With r2SCAN meta-GGA, we obtain for trigonal Be(BF4)F in No. 159 (remark: without LO-TO splitting) a top zone-centre optical mode of 1391 cm⁻¹.
With r2SCAN+rVV10, we obtain for Te2SO7 in Pmn21 (remark: without LO-TO splitting) a top zone-centre optical mode of 1176 cm⁻¹.
With r2SCAN+rVV10, we obtain for orthorhombic vanadium dioxyfluoride (VO2F) in No. 63 (remark: without LO-TO splitting) a top zone-centre optical mode of 1123 cm⁻¹.
Calculations on triclinic Sc2Hf5O13 in No. 1 with r2SCAN meta-GGA (remark: without LO-TO splitting) yield a top zone-centre optical mode of 740 cm⁻¹.
Calculations on monoclinic (H3O)Cl·H2O in No. 6 with r2SCAN+rVV10 (remark: without LO-TO splitting) yield a top zone-centre optical mode of 3448 cm⁻¹.
With r2SCAN meta-GGA, we obtain for tetragonal Lu2Ti2O5Se2 in No. 139 (remark: without LO-TO splitting) a top zone-centre optical mode of 858 cm⁻¹.
With r2SCAN meta-GGA, we obtain for triclinic As8P8Te4 in No. 2 (remark: without LO-TO splitting) a top zone-centre optical mode of 450 cm⁻¹.
With r2SCAN+rVV10, we obtain for monoclinic Pb3(CO3)2F2 in No. 5 (remark: without LO-TO splitting) a top zone-centre optical mode of 1469 cm⁻¹.
Calculations on orthorhombic Au4I3Cl in No. 35 with r2SCAN+rVV10 (remark: without LO-TO splitting) yield a top zone-centre optical mode of 297 cm⁻¹.
With r2SCAN+rVV10, we obtain for rhombohedral magnesium cyanamide (MgCN2) in No. 166 (remark: without LO-TO splitting) a top zone-centre optical mode of 2142 cm⁻¹.
With GGA-PBEsol, we obtain for GdNbO4 in C2/c (remark: without LO-TO splitting) a top zone-centre optical mode of 791 cm⁻¹.
Calculations on tetragonal SrLu2BeO5 in No. 140 with r2SCAN meta-GGA (remark: without LO-TO splitting) yield a top zone-centre optical mode of 714 cm⁻¹.